Calculated properties

crystal & functional & remark & adsorption energy relative to the free atom (negative = bound) [eV] \\
\hline
single adatom of Ru on Cu(100) with one quarter of its top-layer sites taken by Mo & RPBE & the same calculation in r2SCAN+rVV10 missed its lab check on metal adatoms; the added element's arrangement is assumed & -5.013 \\
single W adatom on W(110) with a 3:1 W:In mixed surface layer & r²SCAN+rVV10 & this method missed its lab check on metal adatoms; the adatom is metastable, as it's lower once it enters or rearranges the surface; the added element's arrangement is assumed & -6.405 \\
a single Cu adatom on Ru(0001) with Ta in a quarter of its top layer & r²SCAN+rVV10 & this method missed its lab check on metal adatoms; the added element's arrangement is assumed & -3.897 \\
single Ir adatom on Ir(111) with a 3:1 Ir:Ta mixed surface layer & r²SCAN+rVV10 & this method missed its lab check on metal adatoms; the program warned about an electronic state; the added element's arrangement is assumed & -6.016 \\
a single Co adatom on Mo(110) under 1.5% of biaxial compression & r²SCAN+rVV10 & this method missed its lab check on metal adatoms; functionals disagree on its spin & -4.217 \\
Nb/θ-TaN(0001) (single adatom, clean Ta-terminated surface) & rev-vdW-DF2 & the same calculation in r2SCAN+rVV10 missed its lab check on metal adatoms & -6.338 \\
single O adatom on the Co(0001) surface & r²SCAN+rVV10 & not checked against measurements & -5.671 \\
single Zr atom adsorbed on monolayer MoS2 & HSE06+D3(BJ)//r²SCAN+rVV10 & the same calculation in r2SCAN+rVV10 missed its lab check on metal adatoms; the adatom is metastable, as it's lower once it enters or rearranges the surface & -3.278 \\
single adatom of Co on Ta(110) with one quarter of its top-layer sites taken by Sn & RPBE & the same calculation in r2SCAN+rVV10 missed its lab check on metal adatoms; functionals disagree on its spin; the added element's arrangement is assumed & -3.918 \\
a single F adatom on bare TiN(111), ending in Ti & rev-vdW-DF2 & not checked against measurements; the program warned about an electronic state & -6.591 \\
one Mo adatom on the Rh(111) surface biaxially compressed by 3% & GGA-PBEsol & the same calculation in r2SCAN+rVV10 missed its lab check on metal adatoms & -5.346 \\
single Ta adatom on clean Si(100)-p(2×2) with buckled dimers & rev-vdW-DF2 & the same calculation in r2SCAN+rVV10 missed its lab check on metal adatoms & -6.586 \\
single Mn atom adsorbed on monolayer WSe2 & HSE06+D3(BJ)//r²SCAN+rVV10 & the same calculation in r2SCAN+rVV10 missed its lab check on metal adatoms & -0.435 \\
Mo/MgO(100) (single adatom, bare surface) & rev-vdW-DF2 & the same calculation in r2SCAN+rVV10 missed its lab check on metal adatoms & -0.596 \\
C/TaC(100) (single adatom, bare surface) & r²SCAN+rVV10 & not checked against measurements & -6.249 \\
single Ag adatom on the Pd(111) surface & r²SCAN+rVV10 & this method missed its lab check on metal adatoms; the slab's magnetism may be an artefact & -2.821 \\